First-principles data

We ran LDA on rhombohedral Ga₄BN₄As in No. 160 (at p = 4 GPa) and found that its calculated band gap is 0.0 eV.

We ran vdW-DF2 on tetragonal Mn₃PtNi₄ in No. 139 and found that its mean density of states in a window of roughly ±0.2 eV centred on E_F is 1.147 states/eV per atom, its spin polarization P close to the Fermi level is 6.84 % and its maximum local spin moment is 3.153 μ_B.

When cubic Sr₂CoTaO₆ in No. 225 is calculated with PBEsol (remark: doubtful: two programs disagree under PBEsol), the R(589 nm) is 21.58 % and the imaginary part of the refractive index at 193 nm is 1.422.

When CrSBr in Pmmn is calculated with r2SCAN+rVV10, the atomic volume is 22 A^3/atom.

When monoclinic ordered W₀.₅Mo₀.₅PAs in No. 8 is calculated with r2SCAN, the unit-cell edge length a is 11.50 Å, the unit cell dimension b is 3.215 Å, the c is 5.146 Å, the crystal density is 8.580 g/cc, the average nearest-neighbor distance is 2.354 Å and the angle β between the conventional lattice vectors a and c is 90.05 degrees.

We ran r2SCAN on rhombohedral Y₄Cu₂ZnGa in No. 166 and found that its B_0 is 71 GPa.

We ran PBEsol on VCo4Ga3 in Cmcm (at 2.5 GPa) and found that its atomic volume is 11 A^3/atom.

When IrNi in Pm-3m is calculated with r2SCAN, the mean density of states in a window of roughly ±0.2 eV centred on E_F is 1.077 states/eV per atom, the avg. Fermi velocity v_F is 4.322 10⁵ m/s, the arithmetic mean of the Voigt and Reuss shear moduli is 75.96 GPa, the Hill Young's modulus E_H is 210.3 GPa, the elastic modulus C11 is 311.6 GPa and the elastic modulus C12 is 299.5 GPa.